formula; space group; case; functional; result
SnGeO4; Cmmm; (100) surface, 12.9 Å film; WC; CBM depth below vacuum 7.4 eV
InAl3N4; Cm; -; GGA-PBEsol; "lattice parameter a 11.78 angstrom; unit-cell edge length b 3.205 angstrom; length of lattice vector c 5.572 angstrom"